Relaxed structures from a DFT study of CH2NH2 adsorbed on Si-terminated Mo5Si3(110)

They can include metastable forms and reference structures, such as a clean host or a free molecule. Learned potentials proposed many of the starting structures, and made any amorphous part.

A slab (CH4Mo30NSi24), relaxed in rev-vdW-DF2 with the first 21 atoms held:
60
Lattice="10.0396 0 0 -0.743 10.012 0 0 0 22.5" pbc="T T F"
Si 9.141 0.834 6
Si 7.344 2.503 6
Si 5.547 4.172 6
Si 3.75 5.84 6
Si 1.953 7.509 6
Si 0.156 9.178 6
Mo 6.842 0.161 7.01
Mo 1.4 1.508 7.01
Mo 3.248 3.498 7.01
Mo 7.846 4.845 7.01
Mo -0.346 6.835 7.01
Mo 4.251 8.183 7.01
Si 4.121 0.834 7.129
Si 0.527 4.172 7.129
Si 6.973 7.509 7.129
Mo 8.93 2.409 8.058
Mo 5.758 2.597 8.058
Mo 5.335 5.746 8.058
Mo 2.164 5.935 8.058
Mo 1.741 9.083 8.058
Mo 8.61 9.272 8.058
Mo 5.005 0.013 9.428
Si 0.767 0.838 9.38
Si 7.474 0.831 9.379
Mo 3.236 1.654 9.429
Mo 1.408 3.353 9.423
Si 3.87 4.177 9.379
Si 7.23 4.182 9.393
Si 0.269 7.497 9.393
Si 3.631 7.502 9.38
Mo 6.091 8.327 9.422
Mo -0.361 4.997 9.452
Mo 7.861 6.685 9.452
Mo 8.917 2.445 10.739
Mo 5.745 2.583 10.707
Mo 5.373 5.736 10.739
Mo 2.127 5.939 10.738
Mo 1.749 9.092 10.701
Mo 8.617 9.236 10.738
Mo 6.832 0.133 11.724
Mo 1.401 1.525 11.73
Mo 3.221 3.485 11.724
Mo 4.269 8.185 11.73
Si 4.119 0.832 11.839
Si 0.545 4.154 11.806
Si 6.953 7.525 11.806
Mo 7.83 4.828 11.909
Mo -0.334 6.85 11.915
Si 9.136 0.831 12.735
Si 3.748 5.835 12.735
Si 7.285 2.429 12.768
Si 5.478 4.108 12.768
Si 2.01 7.556 12.758
Si 0.198 9.238 12.758
N 8.249 5.268 14.044
C 9.247 6.366 14.036
H 8.601 4.425 14.508
H 7.382 5.53 14.525
H 0.109 6.042 14.575
H 8.828 7.239 14.557

A slab (CH4Mo30NSi24), relaxed in rev-vdW-DF2 with the first 21 atoms held:
60
Lattice="10.0396 0 0 -0.743 10.012 0 0 0 22.5" pbc="T T F"
Si 9.141 0.834 6
Si 7.344 2.503 6
Si 5.547 4.172 6
Si 3.75 5.84 6
Si 1.953 7.509 6
Si 0.156 9.178 6
Mo 6.842 0.161 7.01
Mo 1.4 1.508 7.01
Mo 3.248 3.498 7.01
Mo 7.846 4.845 7.01
Mo -0.346 6.835 7.01
Mo 4.251 8.183 7.01
Si 4.121 0.834 7.129
Si 0.527 4.172 7.129
Si 6.973 7.509 7.129
Mo 8.93 2.409 8.058
Mo 5.758 2.597 8.058
Mo 5.335 5.746 8.058
Mo 2.164 5.935 8.058
Mo 1.741 9.083 8.058
Mo 8.61 9.272 8.058
Mo 5.01 0.026 9.428
Si 0.747 0.819 9.381
Si 7.494 0.834 9.382
Mo 3.235 1.65 9.42
Mo 1.409 3.356 9.418
Si 3.873 4.171 9.378
Si 7.234 4.158 9.383
Mo -0.347 4.994 9.434
Mo 7.845 6.687 9.438
Si 0.265 7.523 9.376
Si 3.624 7.512 9.38
Mo 6.091 8.325 9.433
Mo 5.738 2.588 10.732
Mo 5.349 5.762 10.727
Mo 2.154 5.92 10.742
Mo 1.782 9.082 10.704
Mo 8.94 2.443 10.763
Mo 8.572 9.235 10.82
Mo 6.761 0.15 11.704
Mo 1.445 1.538 11.698
Mo 3.233 3.484 11.734
Mo 7.853 4.867 11.741
Mo -0.356 6.778 11.71
Mo 4.264 8.187 11.741
Si 4.107 0.839 11.842
Si 0.538 4.161 11.842
Si 6.969 7.516 11.858
Si 0.225 9.206 12.71
Si 9.121 0.877 12.773
Si 7.285 2.488 12.768
Si 5.544 4.185 12.756
Si 3.76 5.841 12.762
Si 1.939 7.485 12.769
C 9.357 0.375 14.638
N -0.415 9.269 14.592
H 9.191 8.359 14.798
H 8.428 0.013 15.097
H 9.757 1.21 15.228
H 0.362 9.397 15.251

A slab (CH4Mo30NSi24), relaxed in rev-vdW-DF2 with the first 21 atoms held:
60
Lattice="10.0396 0 0 -0.743 10.012 0 0 0 22.5" pbc="T T F"
Si 9.141 0.834 6
Si 7.344 2.503 6
Si 5.547 4.172 6
Si 3.75 5.84 6
Si 1.953 7.509 6
Si 0.156 9.178 6
Mo 6.842 0.161 7.01
Mo 1.4 1.508 7.01
Mo 3.248 3.498 7.01
Mo 7.846 4.845 7.01
Mo -0.346 6.835 7.01
Mo 4.251 8.183 7.01
Si 4.121 0.834 7.129
Si 0.527 4.172 7.129
Si 6.973 7.509 7.129
Mo 8.93 2.409 8.058
Mo 5.758 2.597 8.058
Mo 5.335 5.746 8.058
Mo 2.164 5.935 8.058
Mo 1.741 9.083 8.058
Mo 8.61 9.272 8.058
Mo 5 0.015 9.425
Si 0.776 0.839 9.371
Si 7.462 0.83 9.376
Mo 3.246 1.666 9.44
Mo 1.413 3.354 9.426
Si 3.863 4.181 9.391
Si 7.205 4.181 9.373
Mo -0.354 4.993 9.426
Mo 7.853 6.693 9.433
Si 0.293 7.496 9.38
Si 3.619 7.497 9.388
Mo 6.086 8.325 9.429
Mo 8.938 2.426 10.708
Mo 5.722 2.584 10.721
Mo 1.758 9.119 10.71
Mo 8.588 9.254 10.721
Mo 5.347 5.765 10.757
Mo 2.157 5.91 10.787
Mo 6.834 0.153 11.736
Mo 1.372 1.489 11.716
Mo 7.888 4.859 11.706
Mo -0.347 6.846 11.736
Mo 4.269 8.236 11.739
Si 4.119 0.835 11.845
Mo 3.253 3.467 11.832
Si 0.528 4.169 11.802
Si 6.976 7.511 11.845
Si 7.345 2.496 12.733
Si 5.634 4.168 12.729
Si 1.957 7.592 12.725
Si 9.14 0.848 12.756
Si 3.762 5.934 12.826
Si 0.145 9.191 12.752
N 2.92 3.666 14.104
H 1.949 3.425 14.332
C 3.228 5.086 14.495
H 3.522 3 14.597
H 2.315 5.563 14.883
H 3.998 5.122 15.278

A slab (CH4Mo30NSi24), relaxed in rev-vdW-DF2 with the first 21 atoms held:
60
Lattice="10.0396 0 0 -0.743 10.012 0 0 0 22.5" pbc="T T F"
Si 9.141 0.834 6
Si 7.344 2.503 6
Si 5.547 4.172 6
Si 3.75 5.84 6
Si 1.953 7.509 6
Si 0.156 9.178 6
Mo 6.842 0.161 7.01
Mo 1.4 1.508 7.01
Mo 3.248 3.498 7.01
Mo 7.846 4.845 7.01
Mo -0.346 6.835 7.01
Mo 4.251 8.183 7.01
Si 4.121 0.834 7.129
Si 0.527 4.172 7.129
Si 6.973 7.509 7.129
Mo 8.93 2.409 8.058
Mo 5.758 2.597 8.058
Mo 5.335 5.746 8.058
Mo 2.164 5.935 8.058
Mo 1.741 9.083 8.058
Mo 8.61 9.272 8.058
Mo 5.013 0.007 9.399
Si 0.782 0.832 9.383
Si 7.474 0.828 9.374
Mo 1.416 3.345 9.444
Si 3.869 4.172 9.382
Si 7.215 4.169 9.383
Mo -0.356 4.988 9.419
Mo 7.856 6.688 9.428
Si 0.281 7.513 9.384
Si 3.63 7.503 9.376
Mo 6.096 8.319 9.422
Mo 3.246 1.65 9.501
Mo 8.939 2.403 10.735
Mo 5.713 2.562 10.735
Mo 5.337 5.734 10.726
Mo 2.162 5.922 10.733
Mo 1.77 9.13 10.74
Mo 8.614 9.267 10.729
Mo 6.854 0.131 11.719
Mo 7.847 4.851 11.73
Mo -0.358 6.824 11.73
Mo 4.271 8.166 11.724
Mo 1.345 1.585 11.816
Mo 3.175 3.51 11.823
Si 0.471 4.22 11.81
Si 6.975 7.5 11.835
Si 4.261 0.697 11.885
Si 7.321 2.5 12.745
Si 1.95 7.525 12.748
Si 9.105 0.814 12.791
Si 5.548 4.163 12.754
Si 3.752 5.86 12.779
Si 0.149 9.166 12.755
C 2.715 2.26 13.619
N 3.809 1.239 13.747
H 1.741 1.694 13.815
H 4.663 1.661 14.147
H 3.549 0.416 14.317
H 2.715 2.965 14.465

A slab (CH4Mo30NSi24), relaxed in rev-vdW-DF2 with the first 21 atoms held:
60
Lattice="10.0396 0 0 -0.743 10.012 0 0 0 22.5" pbc="T T F"
Si 9.141 0.834 6
Si 7.344 2.503 6
Si 5.547 4.172 6
Si 3.75 5.84 6
Si 1.953 7.509 6
Si 0.156 9.178 6
Mo 6.842 0.161 7.01
Mo 1.4 1.508 7.01
Mo 3.248 3.498 7.01
Mo 7.846 4.845 7.01
Mo -0.346 6.835 7.01
Mo 4.251 8.183 7.01
Si 4.121 0.834 7.129
Si 0.527 4.172 7.129
Si 6.973 7.509 7.129
Mo 8.93 2.409 8.058
Mo 5.758 2.597 8.058
Mo 5.335 5.746 8.058
Mo 2.164 5.935 8.058
Mo 1.741 9.083 8.058
Mo 8.61 9.272 8.058
Mo 5.007 0.021 9.427
Si 0.768 0.826 9.386
Si 7.479 0.829 9.379
Mo 3.24 1.658 9.429
Mo 1.41 3.347 9.414
Si 3.875 4.177 9.38
Si 7.226 4.18 9.393
Mo 7.856 6.689 9.429
Si 0.27 7.492 9.427
Si 3.632 7.508 9.372
Mo 6.092 8.344 9.383
Mo -0.358 5.004 9.463
Mo 8.931 2.426 10.728
Mo 5.756 2.583 10.72
Mo 5.364 5.75 10.742
Mo 2.163 5.942 10.743
Mo 1.753 9.103 10.708
Mo 8.641 9.222 10.779
Mo 6.86 0.172 11.731
Mo 1.422 1.524 11.73
Mo 3.243 3.491 11.727
Si 6.896 7.597 11.714
Mo 4.3 8.206 11.703
Si 4.13 0.839 11.843
Si 0.579 4.117 11.782
Mo 7.872 4.823 11.831
Mo -0.326 6.764 11.989
Si 2.065 7.611 12.741
Si 9.167 0.842 12.756
Si 7.336 2.484 12.785
Si 5.517 4.144 12.758
Si 3.758 5.853 12.761
Si 0.213 9.211 12.806
C 8.469 6.083 13.776
H 7.977 5.116 14.039
N -0.179 6.141 14.132
H 7.892 6.903 14.217
H 0.276 5.243 14.327
H 0.09 6.87 14.798
